First-principles data

## Cu₂InO₄Sc in P3̄m1
r2SCAN meta-GGA results
B_0: 145 GPa

## Cd3HgZnS5 in Cm
DFT (PBEsol) results
B_0: 64 GPa